Computed values

gaseous InMe(NHMe) (name: methyl(methylamido)indium) was studied in ωB97M-V without VV10//ωB97X-D3(BJ), where its dipole moment equals 0.18 D.